First-principles data

Crystal; Symmetry; Case; Theory; Remark; Extinction coefficient at 589 nm
ZrVB4; P6/mmm; Hf_Zr center, 1 of 4 replaced; PBEsol; doubtful: two programs disagree under PBEsol; 2.688